Computed values

As2 B1 Ga1 (R3m) by GGA-PBE → volume 19 Å³ per atom
LuSi2NbO8 (I-4m2) by GGA-PBE → static permittivity 15
intermetallic W₃Nb₄ (R3̄m) by r²SCAN → density of states within about 0.2 eV of the Fermi level 0.892 states/eV per atom
diiron trioxide (R3̄c), -3% biaxial strain in the (0001) plane by rigid-ion Morse (force field) → energy relative to the unstrained cell 22.69 meV/atom, mean in-plane stress, positive in tension -13.16 GPa
nickel gold aluminum antimonide (Ni₂AuAlSb₂) (R3m), -2.4% biaxial strain in the (0001) plane by MACE-MPA-0 (machine-learned potential) → volume 18 Å³ per atom
lead silicide (Pb₃Si₅) (P3m1) by DFT-LDA → volume 25 Å³ per atom
Sb4 Se1 Te5 (Cm) by PBE+D3(BJ) → lattice constant a 15.02 Å, lattice constant b 4.207 Å, lattice constant c 9.564 Å, density 6.644 g/cm³, mean distance to the nearest neighbour 2.852 Å, β of the conventional cell 95.06 °
intermetallic TiMo (Cmmm) by GGA-PBE → density of states within about 0.2 eV of the Fermi level 1.220 states/eV per atom, mean Fermi velocity 4.374 10⁵ m/s, energy relative to the Pmm2 structure 2.84 meV/atom
tantalum niobium phosphide (TaNbP₂) (Imm2), Imm2 order with 33% unlike pairs by r²SCAN → energy relative to the Imm2 order with 17% unlike pairs -0.511 meV/atom
Mo2 Se7 Te1 W2 (P3m1), +1% biaxial strain in the (0001) plane by GFN1-xTB (tight binding) → calculated band gap 0.9 eV
intermetallic Ti₅Cr₂Pd₂₁ (P3̄m1) by GGA-PBE → volume 15 Å³ per atom
intermetallic NbTa₅IrPt (Pmm2), +2% biaxial strain in the (100) plane, other dimensions held by PET-MAD-S 1.6 (machine-learned potential) → energy relative to the unstrained cell 17.40 meV/atom, mean in-plane stress, positive in tension 7.880 GPa
Hf1 O6 Pb1 Sn1 Sr1 (Pmmm) by r²SCAN+rVV10 → volume 14 Å³ per atom
HfTiSn2S8 (C2/m), +4.5% shear strain between [100] and [010] by r²SCAN → energy relative to the unstrained cell 4.655 meV/atom, shear stress 1.457 GPa
half-Heusler TiCoSb (F-43m), +2.4% uniaxial strain along [110], other dimensions held by DFT-LDA → energy relative to the unstrained cell 7.656 meV/atom, uniaxial stress, positive in tension 6.139 GPa
C1 Hf2 N3 Si1 Ti3 (Imm2), at 4.5 GPa by GGA-PBEsol → longest distance from C to its first shell of neighbours 2.245 Å, change in volume -2.959 %
zirconium platinum sulfide (ZrPtS₄) (P2/m), +1.5% biaxial strain in the (100) plane, other dimensions held by r²SCAN+D3(BJ) → mean electron mass 0.47 electron masses
tantalum(III) nitride (P6₃/mmc), -4.5% biaxial strain in the (0001) plane by optB88-vdW (remark: without LO-TO splitting) → top optical phonon 613 cm⁻¹
Pb2CdSe3 (P-3m1) by PW91 → energy of formation -0.5 eV per atom
Al1 B1 N2 (P4̄m2), -1.5% biaxial strain in the (001) plane, other dimensions held by PET-OMAD-S (machine-learned potential) → energy relative to the unstrained cell 6.904 meV/atom, mean in-plane stress, positive in tension -9.422 GPa
Ge1 N8 Si2 Sn3 (Pm), +2% biaxial strain in the (100) plane by GGA-PBE → mean electron mass 0.21 electron masses
Al1 B3 N3 Sb1 (Pmm2) by PBE+D3(BJ) → energy of formation -0.1 eV per atom
BiTiO3 (Pm-3m) by SevenNet-l3i5 (machine-learned potential) → volume 12 Å³ per atom
hafnium molybdenum nitride (HfMoN₂) (P6̄m2), +1.5% biaxial strain in the (11-20) plane, other dimensions held by GGA-PBEsol → mean distance to the nearest neighbour 2.196 Å, shortest distance from Hf to its first shell of neighbours 2.278 Å, longest distance from Hf to its first shell of neighbours 2.285 Å
intermetallic Mn₂CoPd (P4/mmm) by r²SCAN → density of states within about 0.2 eV of the Fermi level 0.343 states/eV per atom, mean Fermi velocity 5.458 10⁵ m/s, spin polarisation near the Fermi level 20.78 %, largest spin moment on one atom 3.735 μB
MnZnTe2 (Cm) by mBJ → net moment 0.0 μB per atom
Ge1 Ir1 Ni3 Si3 (Pm), +1.5% biaxial strain in the (001) plane, other dimensions held by PET-MAD-S 1.6 (machine-learned potential) → energy relative to the unstrained cell 6.842 meV/atom, mean in-plane stress, positive in tension 5.453 GPa
neighborite (sodium magnesium trifluoride) by r²SCAN → bulk modulus 78 GPa [measured: bulk modulus 75.7 GPa (orthorhombic perovskite, single crystal, 298 K, adiabatic)]
Bi3SbS3Te3 (R3m) by PBE+D3(BJ) → energy of formation -0.3 eV per atom
intermetallic TiTaW (Imma), -1.2% uniaxial strain along [001] by SevenNet-l3i5 (machine-learned potential) → energy relative to the unstrained cell 1.015 meV/atom, uniaxial stress, positive in tension -1.589 GPa
Al2SeS, sheet, +0.75% biaxial strain in its plane by r²SCAN → electron affinity 3.9 eV
sodium acid fluoride (R3̄m), -2.4% uniaxial strain along [0001] by r²SCAN → calculated band gap 7.9 eV